compound	symmetry	case	functional	remark	result
CuSr2AsO6	Fm-3m, #225	indium on the arsenic site (In_As), 1 in every 4 substituted	GGA-PBEsol	doubtful	DOS within ~0.4 eV of EF 0.528 states/eV per atom
LiYGa4 intermetallic	P-6m2, #187	neutral yttrium vacancy (V_Y), 36-atom supercell, referenced to the pure elements	LDA	doubtful: it includes the strain energy of another functional's geometry	defect formation enthalpy ΔHf 3.26 eV
β-silicon nitride	P63/m, #176	indium on the silicon site (In_Si), 1 in every 12 substituted	PBE+D3	doubtful: the moment doesn't fit the electron count, so bands are partly filled on this k-mesh	total magnetization of the cell 0.667 μ_B; largest local spin magnetic moment μ_spin 0.163 μ_B
Ni3GeSi2	Pmmn, #59	-	GGA-PBE	-	calculated E_gap 0.00 eV